{"compound": "SnPbSSe(11-20) surface", "space_group": "R3m", "system": "8.4-Å-thick slab", "method": "rVV10", "electron affinity (EA) [eV]": 3.71}